With rev-vdW-DF2, we obtain for CHC(O)NC adsorbed on Ru(10-15) (remark: this method missed its lab check) a reaction energy of formation from gaseous CH₄, NH₃, H₂O and H₂ of 3.77 eV.